Relaxed structures from a DFT study of these cases:
- the reaction Mg* + N2H4(g) → Mg(N2H4)* at a top Mg atom (originally bonded to 5 F) on MgF2(110)
- the reaction Mg(N2H4)* + 2 F* → Mg vacancy + MgF2(N2H4)(g) at a top Mg atom (originally bonded to 5 F) on MgF2(110)
- the reaction Mg* + 2 F* → Mg vacancy + MgF2(g) at a top Mg atom (originally bonded to 5 F) on MgF2(110)
- the reaction Mg* + 2 F* + N2H4(g) → Mg vacancy + MgF2(N2H4)(g) at a top Mg atom (originally bonded to 5 F) on MgF2(110)
- the vacancy left by removing a top Mg atom (originally bonded to 5 F) and 2 F on MgF2(110)
- the etch reaction MgF2(s) + N2H4(g) → MgF2(N2H4)(g) of bulk MgF2 (P42/mnm)
- a top Mg atom (originally bonded to 5 F) carrying 1 N2H4 on MgF2(110)

They can include metastable forms and reference structures, such as a clean host or a free molecule. Learned potentials proposed many of the starting structures, and made any amorphous part.

A slab (96 F, 4 H, 48 Mg and 2 N atoms), relaxed in r2SCAN+rVV10 with the first 40 atoms held:
150
Lattice="13.0206 0 0 6.5103 12.1487 0 0 0 30" pbc="T T F"
F 0.002 -0.001 6
F 6.512 -0.001 6
F 6.512 3.036 6
F 13.023 3.036 6
F 6.512 6.074 6
F 13.022 6.073 6
F 6.512 9.111 6
F 13.022 9.111 6
Mg 6.51 1.518 7.135
Mg 13.02 1.518 7.135
Mg 6.51 4.555 7.135
Mg 13.02 4.555 7.135
Mg 6.51 7.592 7.135
Mg 13.02 7.592 7.135
Mg 6.51 10.629 7.135
Mg 13.02 10.629 7.135
F 2.028 1.517 7.167
F 4.482 1.518 7.162
F 8.538 1.517 7.167
F 10.992 1.518 7.162
F 4.481 4.555 7.162
F 8.538 4.554 7.167
F 10.992 4.554 7.162
F 15.048 4.555 7.167
F 4.481 7.592 7.163
F 8.538 7.591 7.167
F 10.992 7.591 7.162
F 15.048 7.592 7.167
F 8.538 10.629 7.167
F 10.992 10.629 7.162
F 15.048 10.629 7.167
F 17.503 10.629 7.162
Mg 3.255 -0.001 7.346
Mg 9.765 -0.001 7.346
Mg 3.255 3.036 7.346
Mg 9.765 3.036 7.346
Mg 3.255 6.074 7.346
Mg 9.765 6.073 7.346
Mg 9.765 9.11 7.346
Mg 16.275 9.111 7.346
F 6.51 0 8.546
F 13.018 0 8.548
F 6.509 3.036 8.548
F 13.017 3.036 8.546
F 6.508 6.076 8.551
F 13.019 6.076 8.55
F 6.509 9.108 8.551
F 13.018 9.108 8.55
F 3.256 0.014 9.268
F 9.767 -0.001 9.258
F 3.256 3.021 9.268
F 9.766 3.036 9.258
F 3.258 6.076 9.256
F 9.765 6.074 9.259
F 9.765 9.108 9.256
F 16.278 9.11 9.259
F 7.813 1.518 10.523
Mg 9.765 1.518 10.526
F 11.718 1.517 10.525
Mg 6.512 3.04 10.524
Mg 13.018 3.042 10.52
Mg 3.256 4.553 10.53
F 5.219 4.56 10.536
F 7.814 4.561 10.521
Mg 9.765 4.554 10.528
F 11.716 4.563 10.517
F 14.313 4.561 10.53
Mg 6.51 6.075 10.536
Mg 13.021 6.075 10.534
F 5.213 7.594 10.541
F 7.808 7.59 10.54
Mg 9.765 7.587 10.528
F 11.721 7.59 10.539
F 14.32 7.594 10.537
Mg 16.276 7.598 10.528
Mg 6.51 9.11 10.536
Mg 13.02 9.109 10.535
F 7.801 10.624 10.534
Mg 9.765 10.631 10.53
F 11.729 10.623 10.531
F 14.325 10.621 10.516
Mg 16.276 10.63 10.528
F 18.227 10.623 10.522
Mg 6.508 12.144 10.524
Mg 13.023 12.142 10.52
F 1.287 1.518 10.56
Mg 3.255 1.518 10.61
F 5.223 1.517 10.562
F 9.764 0.001 11.812
F 9.766 3.035 11.812
F 3.256 3.094 11.817
F 9.761 6.063 11.817
F 16.276 6.09 11.794
F 9.765 9.094 11.794
F 16.28 9.122 11.817
F 9.764 12.09 11.817
F 6.605 3.068 12.51
F 12.924 3.072 12.498
F 6.523 6.075 12.53
F 13.009 6.078 12.526
F 6.499 9.109 12.53
F 13.033 9.106 12.526
F 13.118 12.112 12.499
F 19.437 12.116 12.509
F 1.965 1.525 13.562
F 4.545 1.51 13.565
Mg 9.759 0.001 13.718
Mg 9.771 3.035 13.718
Mg 9.759 6.068 13.728
Mg 16.273 6.072 13.696
Mg 9.77 9.112 13.696
Mg 16.283 9.117 13.728
Mg 3.269 0.026 13.779
Mg 6.505 1.51 13.83
Mg 13.026 1.526 13.827
Mg 3.24 3.009 13.779
F 8.536 1.525 13.939
F 10.996 1.511 13.938
Mg 6.49 4.547 13.933
F 10.991 4.548 13.946
F 4.482 4.576 13.893
Mg 13.031 4.554 13.931
F 15.038 4.579 13.887
F 4.484 7.594 13.918
Mg 6.511 7.592 13.944
F 8.538 7.59 13.918
F 10.991 7.585 13.913
Mg 13.021 7.592 13.939
F 15.051 7.598 13.913
Mg 6.531 10.637 13.932
F 8.539 10.608 13.892
F 11.004 10.605 13.887
Mg 13.011 10.63 13.932
F 15.051 10.635 13.947
F 8.532 4.537 13.96
F 17.51 10.648 13.96
F 6.417 0.037 15.048
F 13.116 2.997 15.047
F 0.159 0.052 15.06
F 6.353 2.984 15.061
F 6.513 6.063 15.085
F 13.017 6.069 15.084
F 6.507 9.122 15.085
F 13.025 9.115 15.083
H 2.021 0.804 15.917
N 3.042 0.817 15.854
N 3.457 2.217 15.855
H 4.478 2.23 15.928
H 3.407 0.352 16.68
H 3.084 2.683 16.678

A molecule (2 F, 4 H, 1 Mg and 2 N atoms), relaxed in r2SCAN+rVV10:
9
pbc="F F F"
Mg -0.519 -0.13 1.533
F 0.121 -1.128 2.837
F -1.675 1.07 0.896
N 0.409 -0.506 -0.358
N 0.408 0.794 -0.989
H -0.08 -1.205 -0.914
H 1.373 -0.814 -0.285
H 0.44 0.692 -1.997
H -0.476 1.227 -0.723
